{"compound": "orthorhombic gadolinium scandate", "system": "+3% uniaxial strain parallel to [100]", "method": "HSE06", "magnetic moment per atom [μB/atom]": 1.40}
{"compound": "NiCuBa2O4", "space_group": "C2/m", "system": "(001) in-plane biaxial strain of -1%", "method": "PBEsol+SOC", "magnetic moment per atom [μB/atom]": 0.12}